| compound | method | Hirshfeld atomic charge of niobium in product 1 [e] | C-H distance (new bond, second product) [Å] | second-product Mayer bond order for the newly created C–H bond | q_Hirshfeld(C) in product 2 [e] |
|---|---|---|---|---|---|
| the gas-phase abstraction Nb((CH3)3CN)(N(CH3)2)3 + CH3 → Nb((CH3)3CN)(CH3NCH2)(N(CH3)2)2 + CH4 | ωB97X-D3(BJ) | 0.78 | 1.10 | 1.00 | -0.17 |